DFT results

Within HSE06 hybrid DFT, Ta3NbO10 [Pm] (remark: doubtful: it includes the strain energy of another functional's geometry) is found to have a formation energy referenced to the Pmmn phases of Ta2O5 and Nb2O5 of 1.218 meV per atom.